Simulation summary

4H-SiC [P63mc], Si on C's site next to Ti on Si's site, 4H polytype, charge +1, spin 1/2, on the quasi-cubic site of C and the quasi-cubic site of Si, about C3v symmetry, nucleus: Si with 4 C at 1.88 to 2.00 Å, 6.66 Å from the atom with the most spin by r2SCAN on HSE06 geometries → net spin on the atom (in its Voronoi cell) 0.013 electrons
Si, In–S complex (In$_{Si}$–S$_{Si}$), charge 0, spin 1/2, about C3v symmetry, nucleus: Si with 4 Si at 2.36 Å, 4.49 Å from the atom with the most spin, mean of 3 alike by r2SCAN on HSE06 geometries (remark: probably depends on the cell's size) → net spin on the atom (in its Voronoi cell) 0.001 electrons
HfZrO4 [Pc], F on O's site next to La on Hf's site, polar orthorhombic phase, Hf and Zr in alternate (001) planes, charge +1, spin 1/2, on the O site with 1 Hf and 2 Zr at a mean 2.11 Å, about C1 symmetry, nucleus: F with 2 Zr at 2.12 to 2.21 Å and 1 La at 2.45 Å, part of the defect, 3.41 Å from the atom with the most spin by PBEsol on HSE06 geometries (remark: a lower, rearranged state exists) → net spin on the atom (in its Voronoi cell) 0.000 electrons
monoclinic HfO$_2$ [P2$_1$/c], C–Sc complex (C$_{O}$–Sc$_{Hf}$), charge +2, spin 1/2, on the O site with 3 Hf at a mean 2.08 Å, about C1 symmetry, nucleus: Hf with 7 O at 2.07 to 2.21 Å, 2.9 Å from the atom with the most spin by DD-PBE0 on HSE06 geometries → net spin on the atom (in its Voronoi cell) 0.010 electrons
hexagonal La$_2$O$_3$, Zr-on-La substitution, charge 0, spin 1/2, about Cs symmetry, nucleus: La with 7 O at 2.36 to 2.69 Å, 4.02 Å from the atom with the most spin, mean of 2 alike by HSE (remark: this charge is never the stable one) → net spin on the atom (in its Voronoi cell) 0.005 electrons, net d spin on the atom (in its PAW sphere) 0.003 electrons, net f spin on the atom (in its PAW sphere) 0.001 electrons
gallium nitride (GaN), interstitial Pt, charge +1, spin 1/2, about C1 symmetry, nucleus: Ga with 4 N at 1.89 to 2.10 Å and 1 Pt at 2.45 Å, 2.45 Å from the atom with the most spin by HSE → net spin on the atom (in its Voronoi cell) 0.000 electrons, net s spin on the atom (in its PAW sphere) -0.005 electrons, net p spin on the atom (in its PAW sphere) -0.011 electrons, net d spin on the atom (in its PAW sphere) 0.012 electrons
monoclinic ZrO$_2$ [P2$_1$/c], Si–Si complex (Si$_{Zr}$–Si$_{Zr}$), charge +1, spin 1/2, about C1 symmetry, nucleus: Si with 6 O at 1.77 to 1.90 Å, part of the defect, 5.01 Å from the atom with the most spin by DD-PBE0 on HSE06 geometries → net spin on the atom (in its Voronoi cell) 0.000 electrons
quartz (SiO$_2$) [P3$_2$21], C–Zr complex (C$_{O}$–Zr$_{Si}$), charge +1, spin 1/2, about C1 symmetry, nucleus: Si with 4 O at 1.59 to 1.65 Å, 2.73 Å from the atom with the most spin by r2SCAN on HSE06 geometries (remark: a lower, rearranged state exists) → net spin on the atom (in its Voronoi cell) 0.007 electrons
zinc-blende InP [F-43m], Se on P's site next to a vacancy of P, charge +1, spin 1/2, about C1 symmetry, nucleus: In with 3 P at 2.55 to 2.60 Å and 1 In at 3.14 Å, with the most spin by PBEsol on HSE06 geometries (remark: this charge is never the stable one) → net spin on the atom (in its Voronoi cell) 0.186 electrons
magnesium oxide (MgO), B–Ti complex (B$_{Mg}$–Ti$_{Mg}$), charge 0, spin 3/2, about C1 symmetry, nucleus: Ti with 6 O at 2.08 to 2.26 Å, part of the defect and with the most spin by r2SCAN on HSE06 geometries (remark: a state with opposed spins is lower; the ground state is unsure) → net spin on the atom (in its Voronoi cell) 1.659 electrons
zinc-blende SiGe [F-43m], Ag on Si's site, an ordered alloy, charge -1, spin 1, about C3v symmetry, nucleus: Ag with 4 Ge at 2.44 to 2.51 Å, part of the defect and with the most spin by DD-PBE0 on HSE06 geometries (remark: the ground state is unsure) → net spin on the atom (in its Voronoi cell) 0.274 electrons